Calculated properties

[HSE06] ordered Si0.5Ge0.125Sn0.375 (Pmm2): mean density of states in a window of roughly ±0.4 eV centred on EF = 0.019 states/eV per atom
[HSE06] MgHf4S8 (C2/m): mean density of states in a window of roughly ±0.4 eV centred on EF = 0.293 states/eV per atom